ZrCoBC (space group P4/nmm), (100) surface, 10.1 Å film / vdW-DF3-opt1 / DOS near E_F (about ±0.2 eV): 0.500 states/eV per atom